Simulation summary

Formula & Symmetry & Functional & ΔE$_f$ [eV atom⁻¹] \\
\hline
Ta$_5$Ti$_3$C$_4$ & R3m, No. 160 & r2SCAN & -0.61 \\
TiV & Pm-3m & r2SCAN & -0.10 \\